| compound | symmetry | case | theory | bulk resistivity at room temperature [μΩ·cm] |
|---|---|---|---|---|
| Hf₂SnN | R3m | - | PBEsol | 15 |
| Nb₅VCN₅ | P3m1 | - | r2SCAN | 26 |
| Ti2Si | I4/mcm | - | PBEsol | 26 |
| ordered Zr₀.₅Ti₀.₅Si | Pmn2₁ | - | PBEsol | 21 |
| VWGe | P6̄2m | - | PBEsol | 146 |
| ZrCuPdAl | F4̄3m | - | PBEsol | 47 |
| Y₂ScCu | P4mm | - | PBEsol | 75 |
| CuAl₅ | P3̄m1 | at the lattice parameters of AgAl₅ | PBEsol | 8 |